When Ti diffusing interstitially in VN (No. 187) is calculated with r2SCAN, the Bader atomic charge of titanium in the transition-state configuration is 1.34 e, the μ(Ti) at the transition state is 0.06 μB, the relaxation volume at the saddle point is 20.2 Å³, the closest Ti-N contact in the saddle-point configuration is 1.92 Å and the closest Ti-V contact in the saddle-point configuration is 2.04 Å.
When Ti at the Si position adjacent to F at the C position (TiSi–FC) in 4H-SiC (4H polytype, charge -1, on the C site with 4 Si at 1.89 Å and the Si site with 4 C at 1.89 to 1.90 Å, atom: Ti with 3 C at 2.00 to 2.13 Å and 1 F at 2.04 Å, part of the defect) is calculated with r2SCAN, the Ti Bader charge q (ground state) is 1.67 e.
When Ti on Nb's site in NbN (P-6m2) is calculated with r2SCAN, the Bader charge on Ti is 1.59 e, the Ti magnetic moment is 0 μB, the relaxation volume is -2.5 Å³, the closest Ti-N contact is 2.22 Å and the closest Ti-Nb contact is 2.85 Å.
When a surface Ti atom (bonded to 5 O, and to Cl of the adsorbate; 0.8 Å below the adsorbate-free surface's top heavy atom; one of 2 alike) beside intact adsorbed MoOCl4 on bare anatase TiO2(101) (coverage 0.86 per nm²) is calculated with r2SCAN on r2SCAN+rVV10 geometries (remark: partly dissociated, with a bond stretched by over 18%; at best metastable, as a reacted form is lower), the ground-state QTAIM charge of Ti is 2.28 e, the final-state Bader charge of Ti, including the core-hole charge is 2.07 e and the full span of initial-state Ti 2p3/2 XPS shifts within the set of like atoms (highest − lowest) is 0.13 eV.
We ran r2SCAN on interstitial Ti in amorphous LaAlO3 (charge +1, mean over cells) (remark: a learned potential made the glass; an electronic state is unsure) and found that its QTAIM charge of Ti at the transition state of migration is 1.23 e, its saddle-point net spin moment for migration is 3 μB, its Ti nearest-neighbor distance at the top of the migration barrier is 1.96 Å and its E_strain of the glass (transition state of migration) is 2.96 eV.